DFT results

[SevenNet-l3i5 (machine-learned potential)] CaLaNi₂Si₄ in #38, (100)-plane biaxial strain: +1% (remark: without LO-TO splitting): highest Γ-point phonon frequency = 392 1/cm
[r²SCAN] In₇N₂P₄As in #160, uniaxially strained by -1.5% along [112̄0]: cell volume per atom = 22.9 A^3/atom